TASK predicts that near-interfacial V_O defect with one N atom added, a-HfO2 on a-SiO2, model #2 (0.3 Å into the amorphous HfO2 from interface 1) (remark: one site in one model; the glass itself may hold the carrier; the passivant doesn't stay bonded at the defect; includes a wider rearrangement of the stack; its depth differs with its charge; the same calculation in HSE06 missed its lab check) has a (+5/+4) charge transition level above the VBM of amorphous HfO2 of 0.24 eV and a (+4/+1) charge transition level above the VBM of amorphous HfO2 of 0.88 eV.